DFT results

formula; symmetry; theory; result
hexagonal caesium nickel fluoride; -; r2SCAN+U; "energy of antiparallel relative to parallel spins with identical cell and atomic positions 0.0 meV per magnetic atom; change in ferromagnetic stabilization energy per 1% increase in volume 0.00 meV per magnetic atom; ratio of local moment magnitudes in the ferromagnetic state to those in the antiferromagnetic state 1.00; volume change on going from antiparallel to parallel spin order 0.00 %; absolute value of the change in E(↑↓) − E(↑↑) for a volume expansion of 1% 0.00 meV per magnetic atom; magnitude of the critical volume strain for the energy crossover of the two magnetic orderings 11.7 %"
LiMnWCl6; P312; r2SCAN meta-GGA; magnetization μ_0M (r2SCAN) 0.00 T